{"formula": "Al5La4Sr", "sg": "No. 123", "xc": "r2SCAN", "bulk modulus B_0 [GPa]": 46}
{"formula": "V2ZnBaO7", "sg": "No. 14", "xc": "r2SCAN", "bulk modulus B_0 [GPa]": 52}